| crystal | space group | theory | result |
|---|---|---|---|
| Li$_{4}$NiGeO$_{6}$ | No. 5 | hybrid DFT (HSE06) | calculated least direct gap 3.56 eV; calculated band gap with spin-orbit coupling 3.18 eV |
| RaZr(AsO$_{4}$)$_{2}$ | No. 12 | hybrid DFT (HSE06) | calculated least direct gap 5.86 eV; calculated band gap with spin-orbit coupling 5.84 eV; calculated least direct gap with spin-orbit coupling 5.86 eV |
| Fr$_{2}$LiCeBr$_{6}$ | No. 225 | hybrid DFT (HSE06) | calculated least direct gap 4.80 eV |
| CsNaSrCl$_{4}$ | No. 11 | r²SCAN+rVV10 | calculated least direct gap 5.39 eV |